Crystal; Space group; Case; Theory; Remark; Result
MgAgAs-type TiPtGe; -; antimony-on-germanium substitution; r²SCAN with HSE06 band edges; further charges may be stable; "charge-state transition level (+1/0) referenced to the VBM 1.61 eV; donor ionization energy (+1/0) 0.02 eV"
RbOH·H2O; Cmc21; oxygen vacancy, 4a site at (0, 0.47, 0.1); DD-RSH-CAM; further charges may be stable; "charge-state transition level (+2/0) referenced to the VBM 5.39 eV; charge-state transition level (+2/0) under the CBM 3.79 eV"
3C-SiC; -; iron-on-silicon substitution; DFT-HSE06; -; "charge-state transition level (+2/+1) referenced to the VBM 0.15 eV; charge-state transition level (+2/+1) under the CBM 2.08 eV"
NaBa4Sb3O12; Im-3m; nitrogen-on-oxygen substitution, crystallographic site 12d, x/a = 0.25, y/b = 0, z/c = 0.5; DFT-HSE06; -; "charge-state transition level (+1/0) referenced to the VBM 1.19 eV; donor ionization energy (+1/0) 2.39 eV; acceptor ionization energy (0/−1) 1.92 eV; charge-state transition level (0/−1) under the CBM 1.66 eV"
Ag2Cd3P10; R3m; selenium-on-phosphorus substitution, on the 9b lattice site at 0.18, 0.82, 0.24; DFT-HSE06; further charges may be stable; "charge-state transition level (+1/−1) referenced to the VBM 1.34 eV; charge-state transition level (+1/−1) under the CBM 0.19 eV"
ScInO3; R-3; tin-on-indium substitution; DD-RSH-CAM; -; "charge-state transition level (+1/−1) referenced to the VBM 5.23 eV; charge-state transition level (+1/−1) under the CBM 0.70 eV"
AgCd2GaS4; I-42m; gallium-on-cadmium antisite; r²SCAN with HSE06 band edges; -; "charge-state transition level (+1/0) referenced to the VBM 2.07 eV; donor ionization energy (+1/0) 0.03 eV"
hexagonal Rb3Sb; P63/mmc; oxygen-on-antimony substitution; r²SCAN+rVV10 with HSE06 band edges; -; "charge-state transition level (+1/0) referenced to the VBM 0.63 eV; donor ionization energy (+1/0) 0.02 eV"
double perovskite Ba2ScTaO6; Fm-3m; N on O's site; r²SCAN with HSE06 band edges; -; "charge-state transition level (+1/0) referenced to the VBM 1.44 eV; donor ionization energy (+1/0) 3.22 eV; acceptor ionization energy (0/−1) 1.83 eV; charge-state transition level (0/−1) under the CBM 2.82 eV"
brookite TiO2; Pbca; Ti vacancy; r²SCAN with HSE06 band edges; -; "charge-state transition level (+4/+3) referenced to the VBM 0.75 eV; charge-state transition level (+4/+3) under the CBM 3.12 eV; charge-state transition level (+1/−1) referenced to the VBM 1.38 eV; charge-state transition level (+1/−1) under the CBM 2.49 eV"
double perovskite Ba2YSbO6; -; silicon-on-antimony substitution; r²SCAN with HSE06 band edges; further charges may be stable; "acceptor ionization energy (0/−1) 1.42 eV; charge-state transition level (0/−1) under the CBM 4.31 eV"
chalcopyrite ZnGeP2; I-42d; Zn on Ge's site; r²SCAN with HSE06 band edges; -; "acceptor ionization energy (0/−1) 0.13 eV; charge-state transition level (0/−1) under the CBM 1.75 eV; charge-state transition level (−1/−2) referenced to the VBM 0.46 eV; charge-state transition level (−1/−2) under the CBM 1.43 eV"